First-principles data

[DFT-r2SCAN] MoSi2 [I4/mmm], interstitial F, most stable site, F next to 1 Si and 1 Mo: shortest fluorine-silicon distance = 1.57 Å, shortest fluorine-molybdenum distance = 1.98 Å, distance between the F atom and the closest Si site of the perfect lattice = 0.93 Å